First-principles data

With DFT (r2SCAN), we obtain for BaAg₈Al₄ in I4/mmm, No. 139 a bulk modulus of 82 GPa. Calculations on C₄H₁₀Cu₂I₂N₂ in C2/c, No. 15 with r2SCAN+rVV10 yield a bulk modulus of 17 GPa.